{"compound": "HfZrSe6", "space_group": "P-1", "method": "rVV10", "energy relative to the composition-weighted average of HfSe3 and ZrSe3 in their P21/m forms [meV/atom]": -0.093}
{"compound": "monoclinic ordered Hf0.75Zr0.25Se3", "space_group": "Cm, No. 8", "method": "MS1", "remark": "doubtful: it includes the strain energy of another functional's geometry", "energy relative to the composition-weighted average of HfSe3 and ZrSe3 in their P21/m forms [meV/atom]": 0.079}